DFT results

We ran r²SCAN+rVV10 on the reaction N2H4(g) → N2H3* + H* (dissociative adsorption; N2H3 goes to the In atom and H to the N atom) at two top atoms that face each other across a trough (bare In and bare N) on clean InN(10$\bar{1}$0) surface (A = 1.61 nm² per surface cell) and found that its net Bader charge of the reacting In atom at the saddle point is 1.53 e and its net Bader charge of the reacting H atom at the saddle point is 0.49 e.
We ran r²SCAN+rVV10 on the reaction AsH2* → AsH* + H* (decomposition of an adsorbed fragment; the group's H moves to a surface As atom that is three or more bonds from its site) at two bonded surface atoms (In-AsH2 and As-H) on otherwise uncovered (110) surface of InAs (A = 1.57 nm² per surface cell) (remark: the surface rearranged as it relaxed) and found that its net Bader charge of the reacting In atom at the saddle point is 0.79 e and its net Bader charge of the reacting H atom at the saddle point is -0.04 e.
We ran r²SCAN+rVV10 on the etch step *InCl + HCl(g) → *InCl-Cl + H (on 1 P), where Cl is shared with In (HCl splitting its H-Cl bond; once the site has reacted with 1 HCl) on bare InP(110) (1.47 nm² cell) (remark: the saddle covers only a later part of the step) and found that its Bader charge of the reacting In at the TS is 1.31 e, its Bader charge of the reacting P at the TS is -0.12 e, its Bader charge of the reacting Cl at the TS is -0.68 e and its Bader charge of the reacting H at the TS is -0.47 e.
We ran r²SCAN+rVV10 on the reaction O-InMe2* + H2O → O-InMe(OH)* + CH4 (co-reactant's ligand exchange; following O-H* + InMe3 → O-InMe2* + CH4; the grafted In is bonded to one O and one OH of the surface) on hydroxylated α-Al2O3(0001), with 15.3 bridging OH per nm² (1.37 nm² cell) (remark: charges from the smooth valence density) and found that its q$_{Bader}$(reacting In) at the TS is 1.69 e, its q$_{Bader}$(reacting C) at the TS is -0.44 e, its q$_{Bader}$(reacting O) at the TS is -1.27 e and its q$_{Bader}$(reacting H) at the TS is 0.46 e.